Within HSE06, C7H4FeN2O6 (Pna21, orthorhombic) is found to have a calculated band gap of 1.8 eV.
molybdenum disulphide (P63/mmc, hexagonal) was studied in HSE06, where its calculated band gap equals 1.8 eV.
Na2AgYBr6 (R3) was studied in r2SCAN+rVV10, where its calculated band gap equals 3.7 eV.
Within HSE06, AlCl6Cs2K (Fm-3m, cubic) is found to have a calculated band gap of 6.2 eV.
Within r2SCAN, V6Mn5Si (Immm) is found to have a calculated band gap of 0.0 eV.
Within r2SCAN, Y2Pd4Al3 (Cmce) is found to have a calculated band gap of 0.0 eV.
Within HSE06, C26H29HgNO3 (P1, triclinic) is found to have a calculated band gap of 3.8 eV.
Within HSE06, Co2Fe3Ir4 (C2/m, monoclinic) is found to have a calculated band gap of 0.0 eV.
As3BaCuSi2 (Pnma, orthorhombic) was studied in HSE06, where its calculated band gap equals 1.1 eV.
BaF8LaRb2 (I-4m2, tetragonal) was studied in HSE06, where its calculated band gap equals 0.2 eV.
Within r2SCAN, Ag2TaNbO6 (P21212) is found to have a calculated band gap of 2.1 eV.
Within HSE06, LiS4TiU (Imma, orthorhombic) is found to have a calculated band gap of 1.4 eV.
CuMgO6Si2 (C2/c, monoclinic) was studied in r2SCAN+U, where its calculated band gap equals 2.3 eV.
Within HSE06, CsTl2CaCl5 (Immm) is found to have a calculated band gap of 5.0 eV.
NiSnTe (Pca21) was studied in HSE06, where its calculated band gap equals 0.0 eV.
Al4Ni15Pt (P4/mmm, tetragonal) was studied in r2SCAN, where its calculated band gap equals 0.0 eV.